Simulation summary

r2SCAN with HSE06's edges gives CaHfO3 (calcium hafnate) (space group R-3) (partner: Pt(111)) a Schottky barrier for electrons against Pt(111) by r2SCAN with HSE06's edges of 5.19 eV and a Schottky barrier for holes against Pt(111) by r2SCAN with HSE06's edges of 1.48 eV.
r2SCAN with HSE06 band edges predicts that Li on Ge(110) has an electron barrier of 0.264 eV and a hole barrier of 0.389 eV.
r²SCAN predicts that the (010) surface plane of Sc3P (space group Pnma) has a work function of 3.2 eV.
r²SCAN predicts that GaTi4C5 (space group P3m1) has a formation energy of -0.5 eV/atom.
r2SCAN+rVV10 with HSE06 band edges predicts that 1L ZrSe2 supported on Cr(110) (remark: the sheet didn't stay whole; this method failed a lab check: a barrier's change between two contacts, against spectra) has an electron barrier of 0.504 eV and a hole barrier of 0.538 eV.
r2SCAN+rVV10 predicts that a film of NaBr(110) [Fm-3m] on AlInAs2(100) [P-4m2] [zincblende (110)], lattice match 2 has a work of separation of 0.748 J/m², a shortest distance across of 2.59 Å and an interface dipole of -1.71 eV.
r2SCAN+rVV10 gives a film of BP(110) [F-43m] on SnO2(100) [P42/mnm], lattice match 3 a work of separation of 2.76 J/m², a shortest distance across of 1.39 Å and an interface dipole of -0.462 eV.
r2SCAN+rVV10 gives a film of TbZn(100) [Pm-3m] on AlN(10-10) [P63mc], lattice match 2 a shortest distance across of 2.54 Å and an interface dipole of -0.218 eV.